Computed values

crystal & space group & system & theory & remark & result \\
\hline
MgCd4HgSe3S3 & Cm & - & LAK & - & directionally averaged hole effective mass (harmonic mean) 0.404 mₑ \\
Hf3ZrS8 & P-3m1 & - & revPBE & - & directionally averaged hole effective mass (harmonic mean) 0.664 mₑ \\
NiTiCl$_{6}$ & R3 & atomically thin sheet, 2-layer slab & DFT-LDA & doubtful & directionally averaged hole effective mass (harmonic mean) 2.581 mₑ \\
Ge$_{2}$SnN$_{4}$ & Pm & - & GGA-PBE & doubtful & directionally averaged hole effective mass (harmonic mean) 4.612 mₑ \\
Sn$_{2}$GeSeTe$_{2}$ & P3m1 & - & GGA-PBE & - & directionally averaged hole effective mass (harmonic mean) 0.148 mₑ \\
InAl2GaP4 & Cm & - & GLLB-SC & - & directionally averaged hole effective mass (harmonic mean) 0.394 mₑ \\
BiSbSeTe$_{2}$ & C2/m & atomically thin sheet, 3-layer slab & PBE+D3(BJ) & doubtful & directionally averaged hole effective mass (harmonic mean) 1.595 mₑ \\
ScAlO$_{3}$ & R3c & - & r2SCAN+D3(BJ) & - & directionally averaged hole effective mass (harmonic mean) 1.107 mₑ \\
SnMgO$_{2}$ & Aem2 & atomically thin sheet, number of layers: 1 & GLLB-SC & - & directionally averaged hole effective mass (harmonic mean) 1.291 mₑ \\
MgZnAl$_{4}$Se$_{8}$ & F-43m & - & GGA-PBE & - & directionally averaged hole effective mass (harmonic mean) 0.599 mₑ; Hill shear modulus 29.20 GPa; VRH Young's modulus 75.74 GPa; highest zone-center phonon frequency of the computed cell 366.8 1/cm; Poisson's ratio from the Hill-averaged bulk and shear moduli 0.297; isotropic aggregate V$_{P}$ 4.834 km/s \\
Ba$_{4}$HfZrPb$_{2}$O$_{12}$ & I4/mmm & - & r²SCAN & doubtful & directionally averaged hole effective mass (harmonic mean) 0.672 mₑ \\
La$_{2}$Zr$_{2}$O$_{7}$ & Fd-3m & - & GGA-PBE & doubtful & directionally averaged hole effective mass (harmonic mean) 0.818 mₑ \\